[r2SCAN meta-GGA] Hf4ZnInC2 in P-6m2: enthalpy of formation = -0.7 eV/atom